First-principles data

Q: What does GGA-PBEsol give for NaLiBe2Sb2 [P4mm]?
A: The volume per atom is 20 Å³/atom.